Simulation summary

| crystal | space group | method | mean Bader basin volume (In) [Å³] | mean Bader basin volume (Sn) [Å³] | mean Bader basin volume (Bi) [Å³] |
|---|---|---|---|---|---|
| monoclinic In4Sn3Bi2 intermetallic | C2/m, No. 12 | r2SCAN+rVV10 | 25.6 | 28.9 | 33.9 |